{"formula": "InGaZnO4 (amorphous, low density, 4.75 g/cm³)", "case": "O atom (bonded to 1 Ga and 2 Zn; 3.50 Å from the defect) at an O vacancy holding one H (charge -1; as H on metal; the missing O was bonded to 1 Ga and 2 Zn; nearest metals Ga at 1.8 Å, Zn at 2.3 Å, Zn at 2.7 Å, In at 3.1 Å and Ga at 3.8 Å)", "xc": "r2SCAN", "remark": "such values missed their lab check; a learned potential made the glass; metals trap two of the electrons, and in HSE06 such forms are almost never as stable as charge +1", "¹⁷O NMR quadrupolar coupling parameter C_Q [MHz]": 4.73, "EFG tensor asymmetry": 0.66}
{"formula": "C2H2 + O → CHC + OH reaction with all species adsorbed on Mo(111)", "xc": "harmonic transition-state theory on optB88-vdW//rev-vdW-DF2", "remark": "the same calculation in rev-vdW-DF2 missed its lab check on barriers", "common logarithm of the rate constant of the forward reaction in s⁻¹ per site, at 200 °C and unit coverages": 0.6, "common logarithm of the rate constant of the forward reaction in s⁻¹ per site, at 300 °C and unit coverages": 2.8, "common logarithm of the rate constant of the forward reaction in s⁻¹ per site, at 400 °C and unit coverages": 4.4, "log10(k_rev/s⁻¹) at 300 °C, per site at unit coverages": 4.8}